Computed values

compound & space group & system & functional & result \\
\hline
TlBa$_2$YO$_5$ & Cmc2$_1$ & - & r2SCAN & average QTAIM charge of Tl 1.40 e; average QTAIM charge of Ba 1.53 e; average QTAIM charge of Y 2.18 e; average QTAIM charge of O -1.33 e \\
Ce$_3$PdPt$_2$Sn$_3$ & P$\bar{6}$2m & - & r2SCAN & unsigned on-site spin magnetic moment (Ce, w/ SOC) 0.94 μ_B; net spin moment with SOC 3.21 μB per formula unit \\
La$_3$Rh$_2$Ga$_4$ & C2/m & - & r2SCAN & bandwidth of hyperbolic dispersion 0.00 eV; interband ε$_2$ averaged over 800–2500 nm 39 \\
Ag2Au3Ga & C2/c & - & r2SCAN & interband ε$_2$ at 3 eV 6.4; interband ε$_2$ at 5 eV 4.4 \\
Ni2O6SbTm & No. 146 & - & r²SCAN+U & hole eff. mass (ab plane) 7.9 m₀; m*$_h$,∥c 5.4 m₀ \\
Sc$_3$Ru$_2$Cu & P4/mmm & - & r2SCAN & mean Bader basin volume V$_{Bader}$ of Sc 10.5 Å³; mean Bader basin volume V$_{Bader}$ of Ru 23.4 Å³; mean Bader basin volume V$_{Bader}$ of Cu 21.0 Å³ \\
AgInZrTe$_3$ & P2$_1$/m & - & r²SCAN+rVV10 & Pugh ratio (K/G) 1.91; longitudinal sound velocity 2.89 km/s; transverse acoustic velocity 1.60 km/s; Debye-averaged speed of sound 1.78 km/s; Debye temperature 173 K; amorphous limit of the lattice thermal conductivity 0.36 W/(m K) \\
Hf$_3$ZnC$_2$ & P6$_3$/mmc & - & r2SCAN & DOS at the Fermi level (SOC included) 0.27 per eV per atom; cohesive energy E$_c$ including the spin-orbit interaction 6.59 eV per atom \\
Ni$_6$Cu$_5$Sb & P2/m & - & r2SCAN & per-atom electron population of the occupied Ni(3d) states 9.0; mean energy of the filled nickel 3d states measured from the Fermi level -1.60 eV; per-atom electron population of the occupied Cu(3d) states 9.7; mean energy of the filled copper 3d states measured from the Fermi level -2.91 eV; per-atom electron population of the occupied Sb(5s) states 1.6; mean energy of the filled antimony 5s states measured from the Fermi level -11.07 eV \\
Cr$_2$Co$_5$Ni$_4$ & C2/m & - & r2SCAN & Fermi-level DOS projected onto Cr 3d orbitals (per eV per Cr atom) 1.02; Fermi-level DOS projected onto Co 3d orbitals (per eV per Co atom) 0.83; Fermi-level DOS projected onto Ni 3d orbitals (per eV per Ni atom) 0.63 \\
MoSe$_4$Br & P$\bar{1}$ & - & r²SCAN+rVV10 shifted to the HSE06 gap & refractive index at 589 nm for light polarized at 8° to b 3.17; index of refraction for a-polarized light (589 nm) 3.68; refractive index n for 589 nm light polarised normal to (001) 4.20 \\
Zn$_2$GeS$_4$ & I$\bar{4}$2m & - & r²SCAN + SOC & Δ$_{SO}$ 0.070 eV; energy separation of the spin-split valence bands 3 meV; valence-band spin-splitting constant 0.11 eV Å; energy separation of the spin-split conduction bands 0.00 meV \\
SrCaGa2Sn2 & P63/mmc & - & r2SCAN & real part ε$_1$ of the complex permittivity for 633 nm light 11; optical dielectric constant (imaginary part, 633 nm) 20 \\
C$_{14}$H$_{12}$Cl$_4$Sn & C2/c & recoil-free γ-ray resonance absorption by tin-119 & r²SCAN+rVV10 & Sn isomer shift relative to CaSnO$_3$ or SnO$_2$ 1.77 mm/s; tin quadrupole splitting Δ 3.25 mm/s; EFG V$_{zz}$ (Sn) -38.6 ×10²¹ V/m²; EFG asymmetry (Sn) 0.32 \\
Zr$_2$Ti$_4$Zn$_3$C$_3$ & C2/c & - & r2SCAN & EFG V$_{zz}$ (Zr) 6.37 ×10²¹ V/m²; EFG asymmetry (Zr) 0.04; magnitude of e²qQ/h at the Zr site 27.1 MHz; highest nuclear quadrupole resonance frequency of zirconium 8.13 MHz \\
FrNa$_2$P & Pmmn & - & r²SCAN+rVV10 & formation energy per atom -0.40 eV per atom \\
YAg8In3 & P3m1 & - & r2SCAN & intraband plasma frequency 3.67 eV; rms electron group velocity at E$_F$ 6.92 ×10⁵ m/s; ρλ 27.9 ×10⁻¹⁶ Ω m²; smallest principal plasma frequency 3.57 eV; plasma frequency along the direction where it is highest 3.85 eV; resistivity–mean free path product along the best axis 26.8 ×10⁻¹⁶ Ω m² \\
SrMnF$_5$ & C2/c & - & r²SCAN+U & elastic constant C$_{44}$ 30.8 GPa; elastic constant C$_{55}$ 43.6 GPa; elastic constant C$_{66}$ 13.7 GPa; elastic constant C$_{15}$ 42.6 GPa; elastic constant C$_{25}$ -21.9 GPa; elastic constant C$_{35}$ -16.9 GPa \\
KPbB$_5$O$_9$ & P2$_1$/c & - & r2SCAN & formation energy per atom -2.45 eV per atom \\
K$_3$CuS$_2$ & R$\bar{3}$c & - & r²SCAN+rVV10 & effective mass of electrons in the (001) plane 0.56 m₀; m$_e$* along c 0.35 m₀ \\
vanadium-gallium (V$_3$Ga) & Cmcm & - & r2SCAN & Fermi-level DOS projected onto V 3d orbitals (per eV per V atom) 0.59; Fermi-level DOS projected onto Ga 4s orbitals (per eV per Ga atom) 0.008; Fermi-level DOS projected onto Ga 4p orbitals (per eV per Ga atom) 0.088 \\
La$_4$RhGa & C2/c & - & r2SCAN & resistivity–mean free path product along the worst axis 39.1 ×10⁻¹⁶ Ω m²; current spin polarization 9 % \\
Nb$_3$PdAu & I4mm & - & r2SCAN & Fermi-level DOS projected onto Nb 4d orbitals (per eV per Nb atom) 0.62; Fermi-level DOS projected onto Pd 4d orbitals (per eV per Pd atom) 0.18; Fermi-level DOS projected onto Au 5d orbitals (per eV per Au atom) 0.089 \\
BaSnP2 & I-42d & - & r²SCAN+rVV10 & convex hull distance ΔE$_{hull}$ 66 meV per atom; cohesive energy E$_c$ 3.90 eV per atom; ρ 4.59 g/cm3; heat of formation with spin-orbit effects included -0.706 eV per atom \\